First-principles data

## Mg2Sn2AsP3 (space group C2), at 600 K
r2SCAN+rVV10 results
κ$_{L}$: 6.4 W m⁻¹ K⁻¹
lattice contribution to thermal conductivity in the isotopically pure limit: 6.5 W m⁻¹ K⁻¹
κ$_{lat}$ (grain size 100 nm): 3.3 W m⁻¹ K⁻¹
lattice thermal diffusivity: 4.1 mm²/s
C$_{V}$: 1.58 MJ/(m³ K)
heat-capacity-weighted mean anharmonic linewidth relative to frequency (%): 1.9

## orthorhombic La$_{4}$Ga$_{6}$O$_{15}$ (space group Ima2), at 300 K
r²SCAN results
κ$_{L}$: 1.2 W m⁻¹ K⁻¹
lattice contribution to thermal conductivity in the isotopically pure limit: 1.2 W m⁻¹ K⁻¹
κ$_{lat}$ (grain size 100 nm): 1.1 W m⁻¹ K⁻¹
lattice thermal diffusivity: 0.50 mm²/s
C$_{V}$: 2.39 MJ/(m³ K)
heat-capacity-weighted mean anharmonic linewidth relative to frequency (%): 4.8